Computed values

zinc-blende GaAs, arsenic-on-gallium antisite defect paired with a gallium-on-arsenic antisite defect, charge +1, spin 1/2, about Cs symmetry, nucleus: Ga with 3 Ga at 2.39 to 2.49 Å and 1 As at 2.52 Å, part of the defect and with the most spin | HSE06 (remark: probably depends on the cell's size; sensitive to the k-mesh) | atomic spin population (Voronoi partitioning): 0.232 electrons | site-projected net spin of s character (PAW sphere): -0.002 electrons | p-projected spin magnetization within the atom's PAW sphere: 0.200 electrons | d contribution to the site's PAW-sphere spin magnetisation: 0.010 electrons